DFT results

1. GaP0.364As0.636 (F-43m), random alloy: r2SCAN meta-GGA formation enthalpy -0.47 eV/atom
2. Pb0.491Sr0.509S (Fm-3m), random alloy: r²SCAN+rVV10 formation enthalpy -1.59 eV/atom
3. (Ti$_x$Cr$_{1-x}$)$_2$AlC (x = 0.25) (P6$_3$/mmc, no. 194), randomly substituted solid solution: r2SCAN meta-GGA formation enthalpy -0.27 eV/atom
4. CuIn$_x$Ga$_{1-x}$Se$_2$ (x = 0.875) (I$\bar{4}$2d, no. 122), randomly substituted solid solution: r2SCAN meta-GGA formation enthalpy -0.56 eV/atom
5. Cu0.492Pt0.508 (Fm-3m), random alloy: r2SCAN meta-GGA formation enthalpy -0.12 eV/atom
6. Cu$_4$TiS$_4$ (I$\bar{4}$2m, no. 121): r2SCAN meta-GGA formation enthalpy -0.73 eV/atom
7. Ca$_3$Si$_8$P$_{14}$ (P2$_1$/c, no. 14): r2SCAN meta-GGA formation enthalpy -0.49 eV/atom
8. Ge$_x$In$_{1-x}$Te (x = 0.5) (Fm$\bar{3}$m, no. 225), randomly substituted solid solution: r²SCAN+rVV10 formation enthalpy -0.20 eV/atom
9. LaRuSi (P4/nmm, no. 129): r2SCAN meta-GGA formation enthalpy -0.85 eV/atom
10. Bi$_3$SCl$_7$ (P3m1, no. 156): r²SCAN+rVV10 formation enthalpy -1.08 eV/atom
11. Zr$_{1.25}$Ti$_{3.75}$Si$_3$ (P6$_3$/mcm, no. 193), randomly substituted solid solution: r2SCAN meta-GGA formation enthalpy -0.78 eV/atom
12. Ta$_{0.75}$Mo$_{2.25}$B$_2$ (P4/mbm, no. 127), randomly substituted solid solution: r2SCAN meta-GGA formation enthalpy -0.50 eV/atom
13. Ag2BiTe3 (P21/m): r²SCAN+rVV10 formation enthalpy -0.03 eV/atom
14. Sc3ZrN4 (Cmmm): r2SCAN meta-GGA formation enthalpy -2.16 eV/atom
15. TlBeSbCl6 (P3): r²SCAN+rVV10 formation enthalpy -1.29 eV/atom
16. HfZr2N (Cmc21): r2SCAN meta-GGA formation enthalpy -1.03 eV/atom
17. SnS0.5Se0.5 (Pnma), random alloy: r²SCAN+rVV10 formation enthalpy -0.50 eV/atom
18. Ni$_2$Si$_{0.25}$Ge$_{0.75}$O$_4$ (Fd$\bar{3}$m, no. 227), randomly substituted solid solution: r²SCAN+U formation enthalpy -1.70 eV/atom
19. ZrTa$_2$N (P4/nmm, no. 129): r2SCAN meta-GGA formation enthalpy -0.94 eV/atom
20. Pb$_x$Mg$_{1-x}$S (x = 0.891) (Fm$\bar{3}$m, no. 225), randomly substituted solid solution: r²SCAN+rVV10 formation enthalpy -0.76 eV/atom
21. La$_3$RhO$_6$ (R$\bar{3}$, no. 148): r2SCAN meta-GGA formation enthalpy -2.98 eV/atom
22. Cu0.492Ag0.508 (Fm-3m), random alloy: r2SCAN meta-GGA formation enthalpy 0.12 eV/atom
23. BaSrGa (I4mm, no. 107): r²SCAN+rVV10 formation enthalpy -0.31 eV/atom
24. CaEuBr$_4$ (P2/m, no. 10): r²SCAN+rVV10 formation enthalpy -2.28 eV/atom